DFT results

| Formula | Symmetry | Functional | Result |
|---|---|---|---|
| LaIrGa | Pnma, #62 | r²SCAN | reflectance (450 nm) 49 %; reflectance (550 nm) 54 %; reflectance (633 nm) 51 %; reflectance (650 nm) 51 % |
| C14H10Br2Cu2N4 | P21/c | r²SCAN+rVV10 shifted to the HSE06 gap | refractive index at long wavelengths 2.17; electronic permittivity 4.70; refractive index at 589 nm 2.91; birefringence at long wavelengths 0.606; birefringence at 589 nm 1.423; onset of direct absorption at 1 per μm 1.90 eV |
| Lu3As2Se | P-3m1 | r²SCAN | volume 22.7 Å³/atom |
| Y5NbRu6 | Immm | r²SCAN | mean Bader charge (Y) 1.51 e; mean Bader charge (Nb) 1.11 e; mean Bader charge (Ru) -1.44 e |